DFT results

## LaCoZn (space group P-62m, No. 189), (10-10) surface, 18.2 Å film
DFT-PBEsol results
surface energy: 1.22 J/m2

## AgS2 (space group Pa-3, No. 205), (001) surface, 12.2 Å film
PET-OMAD-S (machine-learned potential) results
surface energy: 0.22 J/m2

## Hf2ZrCoCu2Al3 (space group Amm2, No. 38), (110) surface, 3.7 Å film
DFT-r2SCAN results
surface energy: 2.25 J/m2

## CaIrGa4 (space group Pmma), (001) surface, 20.7 Å film
HISS results
remark: doubtful: it includes the strain energy of another functional's geometry
surface energy: 1.15 J/m2

## YNiGa (space group Pnma), (010) surface, 8.5 Å film
DFT-PBEsol results
surface energy: 1.55 J/m2

## SrCeN2 (space group R-3m), (11-20) surface, 10.8 Å film
MACE-MPA-0+D3(BJ) (machine-learned potential) results
surface energy: 1.43 J/m2

## YBiO4 (space group P2/c, No. 13), (001) surface, 5.4 Å film
HISS results
remark: doubtful: it includes the strain energy of another functional's geometry
surface energy: 0.98 J/m2

## Rb2CdCl2Br2 (space group I4/mmm), (100) surface, 10.4 Å film
r2SCAN+D4 results
surface energy: 0.23 J/m2